| compound | case | theory | remark | electronic reaction energy [eV] | reaction free energy with each gas at 1 bar (200 °C) [eV] | reaction free energy with each gas at 1 bar (300 °C) [eV] | reaction free energy with each gas at 1 bar (400 °C) [eV] |
|---|---|---|---|---|---|---|---|
| reaction Rh(EtCp)(cod)(g) + 9/2 CH3OH(g) → Rh(s) + 15/2 C2H4(g) + 9/2 HCHO(g) | cod: 1,5-cyclooctadiene | r2SCAN+rVV10//rev-vdW-DF2 | this method missed its lab check, putting depositions too far uphill | 8.75 | 2.57 | 1.47 | 0.37 |
| reaction Cu(P(CH3)3)(acac)(g) + 3 Al(CH3)3(g) → CuAl2(s) + Al(acac)(CH3)2(g) + P(CH3)3(g) + 7 CH3(g) | acac: acetylacetonate | RPBE//rev-vdW-DF2 | this method missed its lab check, putting depositions too far uphill | 9.22 | 5.64 | 5.02 | 4.41 |
| reaction 1/2 [NiCl2]2(g) + 6 SiH3Cl(g) → NiSi2(s) + 4 SiH2Cl2(g) + 5 H2(g) | - | optB88-vdW//rev-vdW-DF2 | this method missed its lab check, putting depositions too far uphill | -3.73 | -4.76 | -4.95 | -5.14 |
| W deposition via WCl5(g) + 5/6 B2H6(g) → W(s) + 5/3 BCl3(g) + 5/2 H2(g) | - | optB88-vdW//rev-vdW-DF2 | this method missed its lab check, putting depositions too far uphill | -1.36 | -2.89 | -3.14 | -3.40 |
| the reaction Ni(acac)2(g) + 23/2 O2(g) → Ni(s) + 10 CO2(g) + 7 H2O(g) | acac: acetylacetonate | optB88-vdW//rev-vdW-DF2 | this method missed its lab check, putting depositions too far uphill | -46.92 | -49.56 | -50.15 | -50.73 |
| reaction Ru(tmm)(CO)3(g) + AlH(CH3)2(g) → RuAl(s) + 2 CH3CCH(g) + 3 CO(g) + 5/2 H2(g) | tmm: trimethylenemethane | RPBE//rev-vdW-DF2 | this method missed its lab check, putting depositions too far uphill | 4.21 | 0.13 | -0.60 | -1.33 |
| reaction Co(iPr-amd)2(g) + CH3CH(CH3)OH(g) → Co(s) + 2 HiPr-amd(g) + CH3C(CH3)O(g) | HiPr-amd: N,N'-diisopropylacetamidine, iPr-amd: N,N'-diisopropylacetamidinate | RPBE//rev-vdW-DF2 | this method missed its lab check, putting depositions too far uphill | -1.35 | -2.44 | -2.65 | -2.86 |
| reaction Ni2Al3(s) + Ni(CH2CHCH2)Cp(g) → 3 NiAl(s) + 11/2 C(s) + 5/2 CH4(g) | - | r2SCAN+rVV10//rev-vdW-DF2 | this method missed its lab check, putting depositions too far uphill | -5.39 | -6.18 | -6.33 | -6.47 |